Calculated properties

formula; space group; case; functional; remark; result
monoclinic HgZn2Te3(0 1 0) slab; Cc; -; the study of adsorption in HSE06+D4 (starting from r²SCAN+rVV10's structures); -; ΔE_ads(CO) at the HSE06-D4 level -0.32 eV
cubic ordered Mg0.125Zn0.875Se(1 1 0) slab; F-43m; -; the study of adsorption in HSE06+D4 (starting from r²SCAN's structures); on one of two sides that nearly tie; ΔE_ads(CO) at the HSE06-D4 level -0.56 eV
tetragonal Y5CuTe4(0 0 1) slab; I4/m; -; the study of adsorption in HSE06+D4 (starting from r²SCAN's structures); -; ΔE_ads(CO) at the HSE06-D4 level -2.16 eV
Sn5O6; P21/c; (21-1) surface; the study of adsorption in HSE06+D4 (starting from r²SCAN+rVV10's structures); -; ΔE_ads(CO) at the HSE06-D4 level -0.41 eV
cubic Zr4Pd2N(1 1 1) slab; Fd-3m; -; the study of adsorption in HSE06+D4 (starting from r²SCAN's structures); -; ΔE_ads(CO) at the HSE06-D4 level -3.49 eV
orthorhombic ScGeTe4(0 1 0) slab; Cmc2_1; -; the study of adsorption in HSE06+D4 (starting from r²SCAN+rVV10's structures); -; ΔE_ads(CO) at the HSE06-D4 level -0.13 eV
monoclinic AgMg2InS4(0 1 0) slab; Cm; -; the study of adsorption in HSE06+D4 (starting from r²SCAN's structures); -; ΔE_ads(CO) at the HSE06-D4 level -0.62 eV
KGaSb4; Pnma; (101) surface; the study of adsorption in HSE06+D4 (starting from r²SCAN's structures); -; ΔE_ads(CO) at the HSE06-D4 level -0.31 eV
orthorhombic Ag2SnTe2Se(1 0 0) slab; Cmc2_1; -; the study of adsorption in HSE06+D4 (starting from r²SCAN+rVV10's structures); -; ΔE_ads(CO) at the HSE06-D4 level -0.21 eV
monoclinic TiGe2O6(1 1 0) slab; C2/c; -; the study of adsorption in HSE06+D4 (starting from r²SCAN's structures); -; ΔE_ads(CO) at the HSE06-D4 level -0.26 eV
trigonal Mg2ZnP2(11-20) slab; P3m1; -; the study of adsorption in HSE06+D4 (starting from r²SCAN's structures); -; ΔE_ads(CO) at the HSE06-D4 level -0.43 eV
luzonite-type In0.25Ga0.75P(1 0 0) slab; -; -; the study of adsorption in HSE06+D4 (starting from r²SCAN's structures); -; ΔE_ads(CO) at the HSE06-D4 level -0.27 eV
monoclinic Bi3SbS6(1 0 -2) slab; P2_1/m; -; the study of adsorption in HSE06+D4 (starting from r²SCAN+rVV10's structures); -; ΔE_ads(CO) at the HSE06-D4 level -0.13 eV
hexagonal Ca5Ni9As7(10-10) slab; P-6; -; the study of adsorption in HSE06+D4 (starting from r²SCAN's structures); on one of two sides that nearly tie; "ΔE_ads(CO) at the HSE06-D4 level -1.35 eV; ΔΔE_ads(H − CO) with the D4-corrected HSE06 hybrid functional 0.72 eV"
orthorhombic Sr2Pd3Sb3(0 0 1) slab; Immm; -; the study of adsorption in HSE06+D4 (starting from r²SCAN's structures); -; ΔE_ads(CO) at the HSE06-D4 level -0.48 eV
rhombohedral ordered MgTe0.5Se0.5(11-20) slab; R3m; -; the study of adsorption in HSE06+D4 (starting from r²SCAN+rVV10's structures); -; ΔE_ads(CO) at the HSE06-D4 level -0.53 eV
monoclinic Cs6GaSb3(1 0 -1) slab; P2_1/m; -; the study of adsorption in HSE06+D4 (starting from r²SCAN's structures); -; ΔE_ads(CO) at the HSE06-D4 level -0.32 eV
tetragonal Ag2HgSnTe4(1 0 0) slab; I-4; -; the study of adsorption in HSE06+D4 (starting from r²SCAN+rVV10's structures); -; ΔE_ads(CO) at the HSE06-D4 level -0.46 eV
monoclinic MgSnAsP(0 1 0) slab; Cc; slab: large; the study of adsorption in HSE06+D4 (starting from r²SCAN's structures); -; ΔE_ads(CO) at the HSE06-D4 level -0.72 eV
Cd2Si2AsP3; C2; (30-1) surface; the study of adsorption in HSE06+D4 (starting from r²SCAN's structures); -; ΔE_ads(CO) at the HSE06-D4 level -0.47 eV
tetragonal ordered Cd0.5Zn0.5Te(1 1 2) slab; P-4m2; -; the study of adsorption in HSE06+D4 (starting from r²SCAN+rVV10's structures); -; ΔE_ads(CO) at the HSE06-D4 level -0.33 eV
As4Se4; P21/c; (010) surface; the study of adsorption in HSE06+D4 (starting from r²SCAN+rVV10's structures); -; ΔE_ads(CO) at the HSE06-D4 level -0.16 eV
Cu2BeGeTe4; I-4; (100) surface; the study of adsorption in HSE06+D4 (starting from r²SCAN's structures); -; ΔE_ads(CO) at the HSE06-D4 level -0.98 eV
monoclinic ordered Ta0.5Nb0.5O2(2 0 -1) slab; P2_1/c; -; the study of adsorption in HSE06+D4 (starting from r²SCAN's structures); -; ΔE_ads(CO) at the HSE06-D4 level -0.86 eV